DFT results

PBEsol predicts that Sn₂Ge₂Hf₃SiO₁₆ [Pmm2, #25] has an average distance d_avg from Hf to the 6 nearest atoms of 2.062 Å. PBE predicts that Hf5ZrC2N4 [Cmmm] has an average distance d_avg from Hf to the 6 nearest atoms of 2.289 Å. PBE gives Hf₄S₅Se₂Te [Cm, #8] an average distance d_avg from Hf to the 6 nearest atoms of 2.637 Å.